First-principles data

Q: What does RPBE//rev-vdW-DF2 give for the bond scission of adsorbed HCO that gives CO* and H* on rhodium (111)?
A: The ETS − EIS, with the adsorbed reactant as initial state is 0.35 eV.

Task: estimate the r2SCAN meta-GGA result for Cu migration by the vacancy mechanism in ZrC [Fm-3m] (on Zr's site, paired with a vacancy of Zr, rich limits set by the pure elements or spontaneous vacancies, ignoring other compounds) (remark: this method missed its lab check; a lower path may be missing; diffusion in real samples may be far faster).
Answer: Ea for diffusion, equilibrium cv, Zr-rich 8.10 eV and Ea for diffusion, equilibrium cv, C-rich 6.96 eV

Task: estimate the transition-state theory on HSE06-D3(BJ)//r²SCAN+rVV10 with a CCSD(T) cluster correction result for the etch step (*N)2(*NH)Si(CH3) + H2O(g) → (*N)2Si(CH3)(OH)···*NH2 (H2O adding across the Si-N back bond (to *NH)) on β-Si3N4(0001) surface with 6.0 NH2 groups and 6.0 NH groups per nm² (supercell cross-section 1.50 nm²) (remark: r2SCAN+rVV10 missed its lab check on barriers).
Answer: log10 of the forward rate per vacant site (s⁻¹) from the gas at a reactant partial pressure of 1 Torr and 25 °C -29.1, log10 of the forward rate per vacant site (s⁻¹) from the gas at a reactant partial pressure of 1 Torr and 250 °C -16.0, log10 of the forward rate per vacant site (s⁻¹) from the gas at a reactant partial pressure of 1 Torr and 600 °C -8.9, log base 10 of the per-second reaction rate constant of the adsorbed species at 25 °C -25.5, log base 10 of the per-second reaction rate constant of the adsorbed species at 250 °C -9.4 and log base 10 of the per-second reaction rate constant of the adsorbed species at 600 °C -0.8

Task: estimate the RPBE result for Al5 Ni2 Zr1 [I4/mmm, No. 139] (remark: not checked against measurements).
Answer: ballistic conductance per unit area across the (001) plane 0.293 ×10¹⁵ S/m², ballistic conductance per unit area across the (100) plane 0.492 ×10¹⁵ S/m², ballistic conductance per unit area across the (110) plane 0.500 ×10¹⁵ S/m², ballistic conductance per unit area across the (101) plane 0.480 ×10¹⁵ S/m², ballistic conductance per unit area across the (111) plane 0.493 ×10¹⁵ S/m² and orientation-averaged ballistic conductance per unit area 0.431 ×10¹⁵ S/m²

Task: estimate the transition-state theory on r²SCAN+rVV10 result for isopropoxodimethylaluminium adsorbed on a full inhibitor layer of butanethiol (bound by BuSH → C4H9* + S* + ½ H2; 2.7 per nm²) on bare W(110) surface (simulation cell cross-section 1.48 nm²) (remark: not checked against measurements; with estimated vibrations).
Answer: Ea(molecular desorption, 250 °C) in the Arrhenius rate law 0.76 eV, log10 A (s⁻¹), molecular desorption, 250 °C 19.9, log10[k_des,mol (s⁻¹)] at 150 °C 10.9 and log10[k_des,mol (s⁻¹)] at 250 °C 12.6

Q: What does rev-vdW-DF2 give for the reaction Ru(acac)3* → Ru(CH3C(O)CHC(CH2)O)(acac)2* + H* on Ru(0001) precovered with 3.8 NH per nm² (1.59 nm² cell, acac: acetylacetonate) (remark: this method missed its lab check on clean surfaces' barriers)?
A: The ETS − EIS, with the adsorbed reactant as initial state is 0.13 eV and the transition-state energy relative to that on the clean surface, both referenced to the gas phase is 0.97 eV.

Task: estimate the HSE06 hybrid DFT result for a Si atom (bonded to 1 O at 1.65 Å and 3 Si at 2.35 to 2.47 Å; 1.2 Å into the Si from the interface) in a stack of SiO2/Si(001) interface (remark: one small model of the interface).
Answer: ground-state intrinsic atomic orbital (IAO) charge on the silicon atom 0.60 e

Q: What does r²SCAN-D4//PBE0-D3(BJ) give for the gas-phase reaction Mn(EtCp)2 + H2O → Mn(EtCp)(OH) + EtCpH (remark: not checked against measurements; a ground state's spin is unsure; the products need a change of spin; the barrier from the reactants' complex may be much higher)?
A: The single-step enthalpy barrier at 298 K from separated reactants is 124.0 kJ mol⁻¹.

Task: estimate the ωB97M-V//ωB97X-D3(BJ) result for the gas-phase dissociation Si(NH2)(OMe)2⁺ → Si(OMe)2⁺ + NH2 (remark: not checked against measurements).
Answer: E_diss at 0 K 5.21 eV

Q: What does ωB97M-V//ωB97X-D3(BJ) give for gaseous Mo(C6H6)2 (name: bis(benzene)molybdenum)?
A: The change in cation energy upon geometry optimization from the neutral structure is -0.02 eV.

Q: What does RPBE give for Ga on Si's site in CoSi2 [Fm-3m] (remark: not checked against measurements)?
A: The ΔEf relative to the most stable Ga site (Co-rich limit set by E_f = 0 for a native defect) is 0.00 eV, the ΔEf relative to the most stable Ga site (Si-rich limit set by E_f = 0 for a native defect) is 0.20 eV and the defect formation energy relative to the lowest-energy Ga site, with chemical potentials halfway between their extremes is 0.00 eV.

Q: What does LAK on r²SCAN geometries give for an O atom (neighbours Zn at 1.95 Å (which has 3 O), Zn at 1.98 Å (4 O), In at 2.09 Å (5 O), In at 2.13 Å (6 O); 2.78 Å from the defect) at an O vacancy (charge 0; the missing O was bonded to 2 In and 2 Zn; nearest metals Zn at 1.6 Å, In at 2.0 Å, Zn at 2.2 Å, In at 2.6 Å and Zn at 2.7 Å) in amorphous In-Zn-O with In:Zn = 1:3 (remark: such values missed their lab check; a learned potential made the glass; it may ionize in a larger cell)?
A: The oxygen-17 quadrupolar coupling C_Q is 3.91 MHz and the electric field gradient asymmetry parameter is 0.42.

Q: What does r²SCAN+rVV10 give for wurtzite Al0.75Sc0.25N in which Be replaces 4.17% of the cations and O replaces 4.17% of the anions (zero stress, one Al34Sc12Be2N46O2 special quasirandom structure (SQS))?
A: The mass density ρ is 3.335 g/cm³, the effective polar phonon frequency normal to the c axis is 626 cm^-1 and the effective polar phonon frequency along the c axis is 513 cm^-1.

Task: estimate the r²SCAN+rVV10 result for TiBr4 on clean α-Al2O3(0001) (0.73 intact molecules per nm²) (remark: partly dissociated, with a bond stretched by over 18%).
Answer: d_min(Br_ads-Al_surf) 2.38 Å, d_min(Ti_ads-O_surf) 1.97 Å and largest change in bromine-titanium bond length on adsorption 0.502 Å

Task: estimate the a collision-limit estimate on CCSD(T)//PBE0-D3(BJ) result for the gas-phase reaction BiCl2I → BiCl2 + I (remark: not checked against measurements).
Answer: maximum possible log10 k∞ at 200 °C, k∞ in s⁻¹ -4.6, maximum possible log10 k∞ at 300 °C, k∞ in s⁻¹ -1.0 and maximum possible log10 k∞ at 400 °C, k∞ in s⁻¹ 1.6

Task: estimate the r2SCAN meta-GGA result for substitutional hydrogen on an oxygen site, H_O, in amorphous indium gallium zinc oxide (In:Ga:Zn = 4:1:1) (net charge +1, bond lengths: H-Ga 1.69/1.93 Å, H-In 2.42 Å, closest H-O contact: 2.60 Å) (remark: a learned potential made the glass; this method's wavenumbers just missed their lab check).
Answer: harmonic ν_max of H 1465 cm^-1 and Bader net charge on hydrogen -0.52 e